First-principles data

| compound | space group | functional | remark | result |
|---|---|---|---|---|
| AlCaInS$_4$ | Cmcm | PET-MAD-S 1.6 (machine-learned potential) | - | G$_H$ 19.33 GPa; aggregate Young's modulus Y (VRH) 51.94 GPa; polycrystalline Poisson's ratio ν (Hill average) 0.344; longitudinal wave velocity of the polycrystalline aggregate 5.164 km s⁻¹; aggregate shear-wave velocity V$_S$ 2.521 km s⁻¹; Debye characteristic temperature from elastic data 291.5 K |
| ordered Ta$_2$Ge$_{0.5}$Si$_{0.5}$N | P-6m2 | WC | doubtful: it includes the strain energy of another functional's geometry | formation energy per atom -0.7 eV atom⁻¹ |